DFT results

Compound & Symmetry & Theory & Result \\
\hline
InO$_{6}$SnSr$_{2}$ & No. 14 & DFT-HSE06 & size of the largest magnetic moment inside any oxygen atomic sphere 0.24 Bohr magnetons \\
Ba$_{2}$HfO$_{6}$Rh & No. 225 & DFT-HSE06 & size of the largest magnetic moment inside any rhodium atomic sphere 0.63 Bohr magnetons \\
F$_{6}$NaSrZn & No. 149 & DFT-HSE06 & size of the largest magnetic moment inside any zinc atomic sphere 0.31 Bohr magnetons; size of the largest magnetic moment inside any fluorine atomic sphere 0.12 Bohr magnetons \\
BiF$_{6}$Mg & No. 148 & DFT-HSE06 & size of the largest magnetic moment inside any bismuth atomic sphere 0.16 Bohr magnetons; size of the largest magnetic moment inside any fluorine atomic sphere 0.12 Bohr magnetons \\
AsMnO$_{6}$Zn & No. 163 & DFT-HSE06 & size of the largest magnetic moment inside any manganese atomic sphere 2.69 Bohr magnetons; size of the largest magnetic moment inside any oxygen atomic sphere 0.37 Bohr magnetons \\
Mn$_{2}$O$_{6}$Y & No. 162 & DFT-HSE06 & size of the largest magnetic moment inside any manganese atomic sphere 2.67 Bohr magnetons; size of the largest magnetic moment inside any oxygen atomic sphere 0.60 Bohr magnetons \\
TlMn3O8 & C2/m & DFT-HSE06 & size of the largest magnetic moment inside any manganese atomic sphere 2.95 Bohr magnetons; size of the largest magnetic moment inside any oxygen atomic sphere 0.26 Bohr magnetons \\
K3Ag2NiF9 & P-3m1 & DFT-HSE06 & size of the largest magnetic moment inside any nickel atomic sphere 1.71 Bohr magnetons; size of the largest magnetic moment inside any silver atomic sphere 0.61 Bohr magnetons; size of the largest magnetic moment inside any fluorine atomic sphere 0.15 Bohr magnetons \\
CoO$_{6}$PbPt & No. 163 & DFT-HSE06 & size of the largest magnetic moment inside any cobalt atomic sphere 1.11 Bohr magnetons \\
Cr$_{2}$O$_{6}$Y & No. 162 & DFT-HSE06 & size of the largest magnetic moment inside any chromium atomic sphere 1.71 Bohr magnetons \\